Relaxed structures from a DFT study of these cases:
- a Ge dangling bond (backed by three O) with Sb in place of the Ge near the interface of GeO2 on Ge(001)
- a Ge dangling bond (backed by three O) near the interface of GeO2 on Ge(001)

They can include metastable forms and reference structures, such as a clean host or a free molecule. Learned potentials proposed many of the starting structures, and made any amorphous part.

A periodic cell (Ge123H5O63Sb), relaxed in r2SCAN:
192
Lattice="11.3532 0 0 0 11.3532 0 0.4811 -0.3806 28.5721" pbc="T T T"
O 5.001 4.84 0.112
H 4.376 9.25 0.065
O 5.789 0.568 0.593
O 3.167 2.82 0.821
O 8.582 8.222 0.797
H 11.142 5.416 1.013
Ge 7.219 1.36 1.312
Ge 2.039 7.423 1.286
Ge 9.772 9.455 1.333
Ge 1.969 1.644 1.433
Ge 4.285 4.022 1.513
Ge 10.181 4.347 1.53
Ge 3.873 9.154 1.487
Ge 7.456 7.103 1.665
Ge 0.204 8.377 2.667
Ge 3.056 11.169 2.695
Ge 8.609 11.18 2.653
Ge 0.184 2.741 2.757
Ge 5.924 2.782 2.828
Ge 2.949 5.623 2.752
Ge 5.74 8.344 2.866
Ge 8.747 5.584 3.029
Ge 10.075 1.254 4.091
Ge 1.532 9.869 4.148
Ge 4.494 1.246 4.152
Ge 1.556 4.188 4.196
Ge 7.192 9.851 4.175
Ge 7.265 4.159 4.319
Ge 4.401 6.896 4.282
Ge 10.223 7.03 4.274
Ge 3.027 2.714 5.532
Ge 8.713 2.679 5.604
Ge 2.967 8.413 5.584
Ge 8.684 8.448 5.572
Ge 0.119 11.245 5.59
Ge 5.818 5.534 5.716
Ge 0.207 5.57 5.692
Ge 5.856 11.248 5.659
Ge 1.576 1.323 6.968
Ge 10.107 4.125 7.036
Ge 7.277 7.017 7.013
Ge 4.406 9.813 7.019
Ge 10.074 9.837 7.046
Ge 7.29 1.299 7.061
Ge 4.4 4.09 7.069
Ge 1.612 6.995 7.078
Ge 2.982 -0.101 8.397
Ge 0.188 2.72 8.442
Ge 8.675 5.572 8.413
Ge 5.846 8.409 8.444
Ge 8.683 -0.11 8.495
Ge 5.852 2.702 8.467
Ge 3.015 5.554 8.485
Ge 0.15 8.401 8.451
Ge 4.396 1.289 9.85
Ge 7.268 4.168 9.841
Ge 1.593 9.827 9.833
Ge 10.132 1.31 9.884
Ge 1.582 4.13 9.896
Ge 4.455 6.979 9.882
Ge 10.077 6.97 9.863
Ge 7.244 9.822 9.898
Ge 8.708 2.78 11.245
Ge 0.202 -0.135 11.277
Ge 5.778 -0.124 11.284
Ge 3.021 2.71 11.307
Ge 5.855 5.543 11.296
Ge 11.497 5.557 11.282
Ge 3.023 8.429 11.259
Ge 8.666 8.385 11.3
Ge 7.205 1.388 12.573
Ge 1.59 7.001 12.635
Ge 1.628 1.248 12.721
Ge 4.428 4.147 12.737
Ge 10.105 4.152 12.743
Ge 7.239 6.963 12.728
Ge 10.134 9.802 12.683
Ge 4.386 9.826 12.77
Ge 8.628 -0.042 13.883
Ge 5.86 2.718 14.145
Ge 11.569 2.676 14.085
Ge 2.968 5.598 14.082
Ge 5.785 8.36 14.148
Ge 11.588 8.377 14.127
Ge 8.683 5.594 14.162
Ge 2.995 -0.125 14.275
Ge 7.321 9.851 15.311
Ge 10.061 1.237 15.372
Ge 1.631 4.111 15.486
Ge 4.529 1.258 15.647
Ge 7.268 4.16 15.573
Ge 4.274 7.013 15.618
Ge 10.186 6.952 15.565
Ge 1.561 9.765 15.729
Ge 9.171 8.932 16.572
Ge 10.89 10.754 16.718
Ge 8.952 2.87 16.796
Ge 3.342 3.03 16.906
Ge 11.362 5.253 16.892
Ge 5.643 5.455 16.88
Ge 6.037 11.124 16.893
O 10.122 4.069 17.328
Ge 2.957 8.393 17.287
O 4.493 4.249 17.523
H 6.924 0.618 17.803
H 0.6 5.632 18.23
O 6.382 6.446 18.168
O 8.416 8.816 18.186
O 10.788 0.148 18.341
O 8.461 2.151 18.347
O 2.526 2.456 18.372
Ge 4.71 9.726 18.382
O 2.111 7.426 18.592
O 3.958 11.094 19.228
O 10.693 7.486 19.351
O 6.722 3.904 19.548
O 5.522 8.757 19.639
Ge 6.361 7.225 19.739
Ge 9.207 8.386 19.681
O 1.111 9.74 19.67
Ge 8.23 3.026 19.834
Ge 0.974 8.002 19.81
Ge 11.073 10.785 19.899
Ge 2.597 2.966 20.04
O 9.607 4.029 20.184
O 3.825 4.18 20.279
O 1.103 3.772 20.409
O 7.962 7.453 20.453
O 9.723 9.838 20.526
Ge 5.488 4.42 20.702
Ge 3.956 0.232 20.891
O 11.495 0.735 20.942
O 5.624 6.147 20.919
O 2.852 1.568 21.054
O 8.02 1.93 21.18
O 5.58 0.705 21.332
Ge 10.957 3.917 21.285
O 1.271 7.602 21.486
O 3.485 10.212 21.852
Ge 6.537 1.931 22.116
O 10.896 5.454 22.066
O 5.856 3.547 22.174
Ge 11.249 1.108 22.628
O 10.723 2.77 22.57
O 5.687 8.428 22.583
Ge 0.446 6.737 22.782
Ge 4.391 9.492 23.153
O 10.057 0.053 23.29
O 3.423 2.841 23.609
O 10.482 7.574 23.628
O 1.315 0.977 23.651
O 7.727 6.455 23.709
O 6.903 1.55 23.762
Ge 6.132 7.201 23.783
O 1.723 6.223 23.871
H 3.95 3.538 24.018
O 4.698 6.151 23.967
O 3.203 8.61 24.08
O 4.948 10.831 24.136
Ge 3.196 6.925 24.541
Ge 6.478 0.104 24.647
Ge 2.118 2.221 24.581
Ge 9.264 6.748 24.614
O 7.885 10.421 24.649
O 0.988 3.515 24.881
O 10.063 5.26 25.103
Sb 9.513 0.078 25.169
O 6.042 8.258 25.191
O 10.463 9.8 25.61
O 2.817 1.484 26.005
Ge 11.251 4.308 25.974
O 8.754 7.636 26.049
O 6.335 0.693 26.297
O 3.1 6.703 26.276
Ge 7.111 8.03 26.541
O 1.717 10.151 26.494
O 10.377 3.011 26.783
O 0.457 7.692 26.906
Ge 11.539 9.411 26.903
Ge 2.652 0.135 27.084
O 0.89 5.078 27.205
O 6.403 6.625 27.295
Ge 1.754 6.609 27.424
O 6.932 9.48 27.509
O 4.18 10.751 27.52
Ge 5.92 10.937 27.572
O 8.112 4.346 27.651
Ge 9.355 3.222 28.205
Ge 6.952 5.415 28.443
O 10.854 9.892 28.449
O 1.765 0.67 28.494
O 8.606 1.641 28.503

A periodic cell (Ge123H5O63Sb), relaxed in HSE06:
192
Lattice="11.3532 0 0 0 11.3532 0 0.4811 -0.3806 28.5721" pbc="T T T"
H 4.351 9.28 0.085
O 4.999 4.864 0.152
O 5.805 0.557 0.589
O 8.584 8.242 0.833
O 3.162 2.832 0.862
H 11.155 5.426 1.032
Ge 7.212 1.356 1.33
Ge 2.034 7.425 1.305
Ge 9.775 9.468 1.36
Ge 1.966 1.656 1.455
Ge 4.281 4.033 1.536
Ge 10.185 4.361 1.544
Ge 3.862 9.164 1.512
Ge 7.456 7.116 1.675
Ge 0.2 8.381 2.686
Ge 3.045 11.178 2.719
Ge 8.605 11.188 2.676
Ge 0.179 2.749 2.772
Ge 5.917 2.782 2.841
Ge 2.943 5.633 2.772
Ge 5.736 8.351 2.879
Ge 8.742 5.593 3.04
Ge 10.072 1.262 4.106
Ge 4.487 1.252 4.168
Ge 1.549 4.195 4.211
Ge 1.525 9.873 4.165
Ge 7.186 9.857 4.191
Ge 7.261 4.162 4.328
Ge 4.396 6.905 4.296
Ge 10.218 7.036 4.288
Ge 3.022 2.722 5.543
Ge 8.71 2.686 5.614
Ge 2.962 8.421 5.595
Ge 8.678 8.454 5.582
Ge 0.112 11.25 5.603
Ge 5.814 5.538 5.724
Ge 0.201 5.576 5.704
Ge 5.851 11.254 5.672
Ge 1.571 1.329 6.975
Ge 10.102 4.132 7.046
Ge 7.272 7.022 7.019
Ge 4.401 9.819 7.03
Ge 7.285 1.307 7.069
Ge 4.395 4.096 7.077
Ge 1.608 7.003 7.086
Ge 10.067 9.843 7.056
Ge 2.976 -0.093 8.404
Ge 0.183 2.726 8.448
Ge 8.67 5.58 8.419
Ge 5.843 8.415 8.448
Ge 8.677 -0.103 8.503
Ge 5.847 2.709 8.473
Ge 3.01 5.56 8.491
Ge 0.144 8.408 8.457
Ge 7.262 4.176 9.844
Ge 1.587 9.834 9.836
Ge 4.391 1.296 9.854
Ge 10.127 1.317 9.887
Ge 1.578 4.137 9.899
Ge 4.45 6.986 9.883
Ge 10.072 6.978 9.868
Ge 7.238 9.827 9.902
Ge 8.704 2.788 11.245
Ge 0.195 -0.129 11.278
Ge 5.773 -0.118 11.286
Ge 3.016 2.717 11.309
Ge 5.848 5.55 11.297
Ge 11.492 5.564 11.282
Ge 3.019 8.437 11.257
Ge 8.662 8.393 11.304
Ge 7.201 1.395 12.568
Ge 1.588 7.008 12.631
Ge 1.623 1.253 12.719
Ge 4.422 4.155 12.737
Ge 10.101 4.158 12.741
Ge 7.232 6.971 12.725
Ge 10.129 9.811 12.686
Ge 4.38 9.832 12.768
Ge 8.623 -0.032 13.883
Ge 5.854 2.722 14.136
Ge 11.565 2.683 14.08
Ge 2.963 5.607 14.08
Ge 5.779 8.368 14.144
Ge 11.587 8.385 14.119
Ge 8.677 5.601 14.152
Ge 2.988 -0.121 14.27
Ge 7.313 9.862 15.306
Ge 10.056 1.251 15.37
Ge 1.624 4.118 15.481
Ge 10.181 6.962 15.546
Ge 4.521 1.265 15.635
Ge 7.261 4.165 15.557
Ge 4.27 7.023 15.613
Ge 1.555 9.771 15.722
Ge 9.172 8.943 16.553
Ge 10.888 10.766 16.71
Ge 8.943 2.884 16.789
Ge 6.025 -0.219 16.89
Ge 3.337 3.034 16.894
Ge 11.349 5.264 16.877
Ge 5.64 5.457 16.864
O 10.1 4.094 17.301
Ge 2.951 8.399 17.279
O 4.495 4.247 17.487
H 6.913 0.632 17.795
H 0.594 5.647 18.21
O 6.39 6.426 18.154
O 8.434 8.81 18.166
O 10.807 0.137 18.34
O 8.45 2.169 18.336
O 2.543 2.455 18.363
Ge 4.702 9.732 18.377
O 2.102 7.428 18.57
O 10.69 7.482 19.345
O 3.968 11.082 19.251
O 6.735 3.912 19.559
O 5.528 8.74 19.596
Ge 6.366 7.217 19.713
Ge 9.209 8.383 19.662
O 1.105 9.717 19.657
Ge 8.233 3.028 19.83
Ge 0.97 7.987 19.794
Ge 11.085 10.773 19.894
Ge 2.609 2.964 20.027
O 9.621 4.007 20.183
O 3.839 4.17 20.258
O 1.109 3.75 20.397
O 7.961 7.455 20.423
O 9.728 9.832 20.498
Ge 5.491 4.424 20.694
Ge 3.97 0.234 20.905
O 5.623 6.148 20.89
O 11.538 0.687 20.957
O 2.884 1.582 21.047
O 8.012 1.938 21.171
O 5.585 0.716 21.348
Ge 10.971 3.898 21.276
O 1.25 7.584 21.468
O 3.506 10.228 21.879
Ge 6.543 1.944 22.116
O 10.927 5.42 22.076
O 5.859 3.552 22.159
O 10.738 2.738 22.541
Ge 11.293 1.092 22.631
O 5.678 8.418 22.596
Ge 0.443 6.728 22.774
Ge 4.404 9.496 23.172
O 10.126 0.031 23.315
O 1.359 1.013 23.647
O 10.469 7.543 23.617
O 3.43 2.901 23.659
O 7.715 6.444 23.71
O 6.901 1.569 23.762
Ge 6.125 7.19 23.784
O 1.727 6.25 23.861
O 4.689 6.155 23.978
H 3.95 3.596 24.073
O 3.225 8.615 24.102
O 4.984 10.825 24.145
Ge 3.192 6.931 24.549
Ge 2.128 2.251 24.603
Ge 9.251 6.733 24.607
O 7.905 10.457 24.637
Ge 6.497 0.127 24.651
O 0.97 3.513 24.91
O 10.051 5.261 25.122
Sb 9.532 0.083 25.167
O 6.047 8.24 25.187
O 10.44 9.81 25.673
O 2.812 1.51 26.025
Ge 11.236 4.312 25.992
O 8.736 7.626 26.031
O 6.352 0.689 26.304
O 3.081 6.694 26.277
Ge 7.105 8.023 26.538
O 1.696 10.206 26.499
O 10.367 3.026 26.809
Ge 11.546 9.438 26.939
O 0.487 7.73 26.954
Ge 2.658 0.16 27.096
O 0.865 5.103 27.211
O 6.413 6.625 27.305
Ge 1.754 6.612 27.439
O 6.908 9.473 27.492
O 4.185 10.771 27.51
Ge 5.921 10.938 27.571
O 8.098 4.335 27.696
Ge 9.351 3.224 28.23
O 1.785 0.683 28.513
Ge 6.947 5.422 28.457
O 10.883 9.901 28.493
O 8.622 1.648 28.552
